Calculated properties

When Au$_2$TaZr$_7$C$_4$As$_2$ [Cm] (near pair) is calculated with OFR2, the density of states within about 0.4 eV of the Fermi level is 0.511 states/eV per atom. We ran HSEsol on the (10-10) surface of Sc4Ru3Ga [R-3m] (6.5 Å film) and found that its work function is 3.57 eV. We ran r2SCAN on a 2D sheet of SnZrSe$_4$ and found that its work function is 6.19 eV. We ran r²SCAN+D3(BJ) on SnRu$_5$Sc$_6$ [Immm] and found that its density of states within about 0.4 eV of the Fermi level is 0.388 states/eV per atom.